Simulation summary

We ran r2SCAN+U on VSnMnO6 [P21/c, No. 14] and found that its computed electronic band gap is 0.68 eV.